DFT results

Task: estimate the rev-vdW-DF2//r2SCAN+rVV10 result for a full inhibitor layer of tris(dimethylamino)(methyl)silane (bound by SiMe(NMe2)3 → SiC7H20N3* + ½ H2) on bare TiN(100) (1.78 nm² cell, 1.1 molecules per nm²) (remark: r2SCAN+rVV10 missed its lab check on layers' densities and losses; its electronic state is in doubt; this layer may not form).
Answer: layer-averaged reaction energy per molecule -0.61 eV

Task: estimate the rev-vdW-DF2//r2SCAN+rVV10 result for a full inhibitor layer of pinacolborane (bound by HBpin → BC6H12O2* + ½ H2) on bare W(110) slab (1.48 nm² surface unit cell, packing density 2.7 molecules/nm²) (remark: r2SCAN+rVV10 missed its lab check on layers' densities and losses).
Answer: layer-averaged reaction energy per molecule -1.20 eV

Task: estimate the optB88-vdW//r2SCAN+rVV10 result for a full inhibitor layer of aniline (bound by aniline + OH* → C6H6N* + H2O) on hydroxylated m-HfO2(-111) (2.3 terminal OH/nm², 2.3 bridging OH/nm²) (1.31 nm² surface unit cell, packing density 4.6 molecules/nm²) (remark: r2SCAN+rVV10 missed its lab check on layers' densities and losses; the full layer is unfavourable at 200 °C and 100 Pa).
Answer: layer-averaged reaction energy per molecule 0.16 eV